{"formula": "hydroxylated α-Al2O3(0001) (15.3 bridging OH/nm²)", "case": "band of the O-H stretch of hydrogen-bonded OH bonded to two Al (the higher in wavenumber of 2 such; 2 modes per cell) at the reacting site after the step O-H* + MoOCl4 → O-MoOCl3* + HCl, A_cell = 1.4 nm²", "xc": "rev-vdW-DF2", "remark": "the product may have lower forms", "mean length of the stretching bonds [Å]": 0.975}
{"formula": "α-cristobalite SiO2(101) with 4.9 single silanols per nm²", "case": "band of the O-H stretch of hydrogen-bonded OH bonded to Hf and Si (one mode per cell) at the reacting site before the step O-HfI3* + H → O-HfI2* + HI (earlier: HfI4 binds at O-H and loses I as HI), 1.6 nm² cell", "xc": "r2SCAN+rVV10", "mean length of the stretching bonds [Å]": 0.980, "Cartesian force constant between the bond's two atoms (along the bond) [eV/Å²]": 41.9, "hydrogen-bond length from H to O [Å]": 2.10}
{"formula": "β-Si3N4(0001) with 6.0 NH2 and 6.0 NH per nm²", "case": "band of the Si-N stretch of NH2 bonded to Si (mixed with the motion of the slab's own bonds; 4 modes per cell) at the reacting site before the step N-H* + Hf(MeCp)2Me(OMe) → N-Hf(MeCp)2(OMe)* + CH4, 1.5 nm² cell", "xc": "r2SCAN+rVV10", "mean length of the stretching bonds [Å]": 1.728, "Cartesian force constant between the bond's two atoms (along the bond) [eV/Å²]": 20.2}
{"formula": "m-HfO2(001), aminated, with bridging NH2 and bridging OH densities of 3.8 and 3.8 per nm² respectively", "case": "band of the Hf-N stretch of NH2 bonded to two Hf (one mode per cell) at the reacting site after the step N-H* + MoO2Cl2 → N-MoO2Cl* + HCl, A_cell = 1.1 nm²", "xc": "r2SCAN+rVV10", "remark": "the product may have lower forms", "mean length of the stretching bonds [Å]": 2.186, "Cartesian force constant between the bond's two atoms (along the bond) [eV/Å²]": 7.2}
{"formula": "a-InGaZnO4 with 6.9 surface OH sites per nm²", "case": "band of the Ga-O stretch of OH bonded to Ga (one mode per cell) at the reacting site before the step O-AlCl2* + H2O → O-AlCl(OH)* + HCl (earlier: AlCl3 monomer binds at O-H and loses Cl as HCl), A_cell = 1.2 nm²", "xc": "GGA-PBEsol", "remark": "one small patch, and a learned potential made the glass", "mean length of the stretching bonds [Å]": 1.823}